First-principles data

formula	space group	case	method	remark	maximum zone-center phonon frequency (no LO-TO splitting) [cm^-1]
Ga4NP2As	Cm, monoclinic	-1.2% isotropic strain within the (001) plane	DFT-PBEsol	without LO-TO splitting	569
BeCd5Te6	R3	-	DFT (r2SCAN)	without LO-TO splitting	382